First-principles data

1. Mg2ZnCd3Se4Te2 [No. 1]: sX-LDA (remark: doubtful: it includes the strain energy of another functional's geometry) E_mix (ref. MgZn2Se2Te and MgCd2Se2Te, both Cm) 1.429 meV/atom
2. MgZnCdSe2Te [No. 1]: optB88-vdW (remark: doubtful: it includes the strain energy of another functional's geometry) E_mix (ref. MgZn2Se2Te and MgCd2Se2Te, both Cm) 1.347 meV/atom